First-principles data

compound & symmetry & case & functional & remark & result \\
\hline
half-Heusler BiMgCu & - & at 3 GPa & PET-OMAD-S (machine-learned potential) & - & volume 20.2 Å³ per atom \\
Zr2AgAl & P4/mmm & +0.5% uniaxial strain along [110] & r2SCAN+SOC & - & volume 19.4 Å³ per atom \\
monoclinic IBrCl$_2$ & Cm & - & HSE06+D3(BJ) & doubtful: this method may have relaxed the cell to another structure than the given one & highest zone-centre vibration of the computed cell 361.0 cm⁻¹ \\
K2I3Cl & P-1 & - & PET-OMAD-S (machine-learned potential) & - & elastic Debye temperature 103.0 K \\
orthorhombic Al$_2$CuRu & Cmme & - & PET-OMat-S (machine-learned potential) & - & lowest optical phonon at the zone centre (negative if imaginary) 116.0 cm⁻¹ \\
monoclinic RuNiPd$_8$V$_2$ & C2/m & under uniaxial strain of +0.8% in the [010] direction & hybrid DFT (HSE06) & - & computed band gap 0.00 eV \\
monoclinic BiAlO$_2$ & C2/m & - & DFT (r2SCAN) & - & mean distance from the O site to its 3 nearest neighbours 1.998 Å \\
tetragonal InMg$_3$N$_3$ & P4/mmm & - & DFT (r2SCAN) & doubtful & formation energy -0.41 eV per atom \\
tetragonal Ta$_2$GeSi$_3$ & P4mm & - & LDA (VWN) & - & density of states within about 0.2 eV of the Fermi level 0.278 states/eV per atom \\
Zn2PBr & I-42d & -1% uniaxial strain along [001] & DFT (r2SCAN) & - & lowest optical phonon at the zone centre (negative if imaginary) 42.46 cm⁻¹; mean electronic relative permittivity 5.823; long-wavelength refractive index (mean over directions) 2.413; birefringence (extraordinary less ordinary index) 0.030 \\
monoclinic PbCaTeBr$_2$ & P2/m & - & hybrid DFT (HSE06) & doubtful: it includes the strain energy of another functional's geometry & energy of mixing from Pb2TeBr2 and Ca2TeBr2 in the R-3m structure -5.954 meV/atom \\
triclinic TiBrCl$_2$ & P1 & - & r2SCAN+D3(BJ)-ATM & - & computed band gap 0.35 eV \\